Q: What does r2SCAN give for Ga2Ni3Zr [No. 194]?
A: The formation energy per atom is -0.53 eV atom⁻¹.

Q: What does r2SCAN give for the (0001) surface of LiScTe2 [P-3m1]?
A: The specific surface energy is 0.36 J/m^2.

Q: What does r2SCAN give for BeTi3P2 [No. 62]?
A: The degree of elongation of the equilibrium particle shape is 1.13, the particle flatness (Wulff model) is 1.03, the Wulff area fraction of the main facet family is 37 %, the surface energy weighted by Wulff facet area fractions is 1.94 J/m^2, the E_form (5 nm NP) is -0.878 eV atom⁻¹ and the particle sphericity from the Wulff construction is 0.94.

Task: estimate the r2SCAN result for ZrSc8N6 [No. 148].
Answer: degree of elongation of the equilibrium particle shape 1 and particle flatness (Wulff model) 1.117

Task: estimate the HSE06 result for SrPrCuSe3 [Pnma] (remark: 4f levels left out).
Answer: calculated E_g^dir 1.79 eV and calculated E_g (with SOC) 1.73 eV

Task: estimate the HSE06 result for MgBi2O6 [No. 136].
Answer: atomic volume 12.6 Å3/atom

Q: What does r2SCAN+rVV10 give for the (211) Pt4Sc3Li surface [No. 229]?
A: The specific surface energy is 1.62 J/m^2.

Q: What does r2SCAN+rVV10 give for Ac4GeTe3 [No. 65]?
A: The atomic volume is 36.8 Å3/atom.

Task: estimate the r2SCAN+rVV10 result for VSe2 [No. 194] (remark: the magnetic order is undecided).
Answer: total magnetic moment per atom 0.00 μB per atom

Task: estimate the derived from a search for surface states (r2SCAN) result for Zr4Sb2O11 [No. 15] (remark: a learned potential puts a cut that couldn't be used 0.14 J/m² lower).
Answer: surface-to-bulk band gap ratio (semilocal DFT) 77 %

Task: estimate the r2SCAN+rVV10 result for the (130) surface of AgCdAlTe3 [C2221].
Answer: VBM depth below vacuum (semi-local functional) 5.43 eV and EA (semi-local DFT) 3.97 eV

Task: estimate the r2SCAN result for a neutral vacant N site in Ga9As8N [No. 1] (N-rich).
Answer: ΔE_f 1.97 eV

Q: What does HSE06 give for SnSi4Te4Se [No. 160]?
A: The calculated E_g^dir is 0.28 eV and the calculated E_g (with SOC) is 0.21 eV.

Q: What does r2SCAN+rVV10 give for the (001) NiTaB2 surface [No. 62] (no spin)?
A: The specific surface energy is 3.30 J/m^2.

Task: estimate the r2SCAN result for the (100) NaGeSbO5 surface [No. 15].
Answer: specific surface energy 1.16 J/m^2

Task: estimate the r2SCAN result for TiZrLi4N4 [No. 164].
Answer: atomic volume 9.4 Å3/atom

Q: What does r2SCAN give for a neutral vacant Ni site in gamma-Ni3Mo (Ni-rich)?
A: The ΔE_f is 1.69 eV.

Q: What does r2SCAN give for the (20-1) surface of Co5Ir3 [C2/c]?
A: The vacuum work function is 5.10 eV.

Task: estimate the r2SCAN result for Ti2In2O7 [No. 12].
Answer: total magnetic moment per atom 0.00 μB per atom

Task: estimate the r2SCAN+rVV10 result for BaCa2Ti2O7 [I4/mmm].
Answer: formation energy per atom -3.45 eV atom⁻¹

Q: What does r2SCAN give for the (101) surface of NaCuHfSe3 [Pnma]?
A: The specific surface energy is 0.40 J/m^2.

Task: estimate the r2SCAN result for the (151) Sc5Te2 surface [No. 63].
Answer: vacuum work function 3.27 eV

Task: estimate the r2SCAN+rVV10 result for AlYSi [No. 109] (no spin).
Answer: crystal density 3.95 g/cm^3, crystal binding energy relative to isolated atoms 4.98 eV atom⁻¹ and DOS at E_F 0.067 per eV per atom

Q: What does r2SCAN+rVV10 give for SnLi2I6 [No. 163] (remark: with most of the surface rearranged)?
A: The surface energy weighted by Wulff facet area fractions is 0.17 J/m^2, the Wulff area fraction of the main facet family is 51 %, the particle flatness (Wulff model) is 1, the degree of elongation of the equilibrium particle shape is 1.004, the particle sphericity from the Wulff construction is 0.92 and the E_form (5 nm NP) is -0.733 eV atom⁻¹.